Simulation summary

RPBE//r2SCAN+rVV10 run on bare cubic TaN(100), distorted, inhibitor layer of acetic acid (bound by AcOH → C2H3O2* + ½ H2), supercell area of 1.54 nm² (remark: r2SCAN+rVV10 missed its lab check on layers' densities and losses; its electronic state is in doubt; r2SCAN+rVV10's magnetism here may be an artefact) finished: saturation coverage (until sites run out or further molecules gain over 1.3 eV less than the first) = 5.2 molecules per nm²
RPBE//r2SCAN+rVV10 run on bare rhodium(111), inhibitor layer of butanethiol (bound by BuSH → C4H9S* + ½ H2), supercell area of 0.99 nm² (remark: r2SCAN+rVV10 missed its lab check on layers' densities and losses; its electronic state is in doubt) finished: saturation coverage (until sites run out or further molecules gain over 2.0 eV less than the first) = 6.0 molecules per nm²
rev-vdW-DF2//r2SCAN+rVV10 run on bare Ru(0001), inhibitor layer of octylphosphonic acid (bound by OctPO3H2 → PC8H18O3* + ½ H2), 1.57 nm² cell (remark: r2SCAN+rVV10 missed its lab check on layers' densities and losses) finished: saturation coverage (until sites run out or further molecules gain over 2.0 eV less than the first) = 5.7 molecules per nm²
HSE06-D3(BJ)//r2SCAN+rVV10 run on wurtzite CoO(0001) with 5.7 bridging OH per nm² (a model of native cobalt oxide), inhibitor layer of bis(dimethylamino)dimethylsilane (bound by SiMe2(NMe2)2 + H* → SiC4H12N* + C2H7N), supercell area of 1.40 nm² (remark: r2SCAN+rVV10 missed its lab check on layers' densities and losses; this form may be reached only by further steps) finished: saturation coverage (until sites run out or further molecules gain over 0.5 eV less than the first) = 2.8 molecules per nm²
r2SCAN+rVV10 run on clean TiN(100) surface, inhibitor layer of pinacolborane (bound by HBpin → HBpin*), supercell area of 1.78 nm² (remark: this method missed its lab check on layers' densities and losses; its electronic state is in doubt) finished: saturation coverage (until sites run out or further molecules gain over 0.5 eV less than the first) = 2.2 molecules per nm²
HSE06-D3(BJ)//r2SCAN+rVV10 run on amorphous Al2O3 with 7.2 OH per nm², inhibitor layer of trimethoxy(phenyl)silane (bound by SiPh(OMe)3 + H* → SiC8H11O2* + CH4O), 1.11 nm² cell (remark: r2SCAN+rVV10 missed its lab check on layers' densities and losses; one patch of a glass that a learned potential made; sensitive to the site; the full layer is bonded otherwise than a lone molecule; the slab has a lower form) finished: saturation coverage (until sites run out or further molecules gain over 0.7 eV less than the first) = 1.8 molecules per nm²
optB88-vdW//r2SCAN+rVV10 run on bare Mo(110), inhibitor layer of hexanethiol (bound by HexSH → C6H13S* + ½ H2), 1.54 nm² cell (remark: r2SCAN+rVV10 missed its lab check on layers' densities and losses) finished: saturation coverage (until sites run out or further molecules gain over 2.0 eV less than the first) = 5.9 molecules per nm²
rev-vdW-DF2//r2SCAN+rVV10 run on clean NiAl(110) surface, inhibitor layer of butanethiol (bound by BuSH → C4H9S* + ½ H2), supercell area of 0.92 nm² (remark: r2SCAN+rVV10 missed its lab check on layers' densities and losses) finished: saturation coverage (until sites run out or further molecules gain over 0.9 eV less than the first) = 6.5 molecules per nm²